Calculated properties

Within DFT (r2SCAN), GaZnZr₄N₂ (No. 187) is found to have an average Bader charge of Zr of 1.56 e, an average Bader charge of Zn of -1.15 e, an average Bader charge of Ga of -1.13 e and an average Bader charge of N of -1.97 e.
AlY₄Si₄ (No. 12) was studied in DFT (r2SCAN), where its average Bader charge of Y equals 1.52 e, its average Bader charge of Al equals 0.59 e and its average Bader charge of Si equals -1.66 e.
Within DFT (r2SCAN), ZnCu₂Zr (No. 216) is found to have an average Bader charge of Zr of 1.47 e, an average Bader charge of Cu of -0.52 e and an average Bader charge of Zn of -0.43 e.
HgAgTlF₆ (No. 102) was studied in DFT (r2SCAN), where its average Bader charge of Tl equals 1.93 e, its average Bader charge of Ag equals 0.85 e, its average Bader charge of Hg equals 1.37 e and its average Bader charge of F equals -0.69 e.
UV2O8 (Pnma) was studied in DFT (r2SCAN), where its average Bader charge of U equals 3.14 e, its average Bader charge of V equals 2.30 e and its average Bader charge of O equals -0.97 e.
Within DFT (r2SCAN), PtBi₂CaO₆ (No. 146) is found to have an average Bader charge of Ca of 1.57 e, an average Bader charge of Bi of 1.89 e, an average Bader charge of Pt of 1.60 e and an average Bader charge of O of -1.16 e.
Sr2Zn3Ga4Al (P-4m2) was studied in DFT (r2SCAN), where its average Bader charge of Sr equals 1.35 e, its average Bader charge of Zn equals -0.30 e, its average Bader charge of Ga equals -0.70 e and its average Bader charge of Al equals 1.01 e.
Within DFT (r2SCAN), SrNb7O9 (P4/mmm) is found to have an average Bader charge of Sr of 1.68 e, an average Bader charge of Nb of 1.46 e and an average Bader charge of O of -1.32 e.
Within r2SCAN+rVV10, I (Immm) is found to have an average Bader charge of I of 0.00 e.
Within DFT (r2SCAN), Mg2Pt2In (P4/mbm) is found to have an average Bader charge of Mg of 1.61 e, an average Bader charge of Pt of -1.79 e and an average Bader charge of In of 0.36 e.
Within r2SCAN+U+rVV10, CrH2Cl6 (C2/c) is found to have an average Bader charge of Cr of 1.73 e, an average Bader charge of H of 0.36 e and an average Bader charge of Cl of -0.41 e.
Na3BiCl6 (R-3) was studied in r2SCAN+rVV10, where its average Bader charge of Na equals 0.88 e, its average Bader charge of Bi equals 1.78 e and its average Bader charge of Cl equals -0.74 e.
Within DFT (r2SCAN), Ag₅Rh₂La₄ (No. 10) is found to have an average Bader charge of La of 1.41 e, an average Bader charge of Rh of -1.23 e and an average Bader charge of Ag of -0.63 e.
Within r2SCAN+rVV10, Ba4BiSe2 (I41/amd) is found to have an average Bader charge of Ba of 1.26 e, an average Bader charge of Bi of -2.02 e and an average Bader charge of Se of -1.52 e.
Within DFT (r2SCAN), VNbAs₂ (No. 62) is found to have an average Bader charge of Nb of 1.16 e, an average Bader charge of V of 0.98 e and an average Bader charge of As of -1.07 e.
Within DFT (r2SCAN), Pd₂Ni₂Ti₃Sb₄ (No. 6) is found to have an average Bader charge of Ti of 1.36 e, an average Bader charge of Ni of -0.44 e, an average Bader charge of Pd of -0.65 e and an average Bader charge of Sb of -0.48 e.